Computed values

Compound; System; Functional; Remark; Areal density of contacts from the film's Hf to the electrode's Ta [per nm²]; Shortest length of contacts from the film's Hf to the electrode's Ta [Å]; Mean length of contacts from the film's Hf to the electrode's Ta [Å]
short-circuited Ru(0001)/Hf0.5Zr0.5O2(111)/Ru(0001) capacitor with a polar Pca2_1 film; 6 cation planes thick, ordered alloy, hcp Ru strained to fit the film, abrupt single-domain model, polarization counted from cubic fluorite, with Ta in place of the metal of the electrode's first plane at its top interface, polarized away from the top interface, at the interface that the polarization points away from; r²SCAN+rVV10; "not checked against measurements; an electrode reconstructed"; 17.7; 3.33; 3.52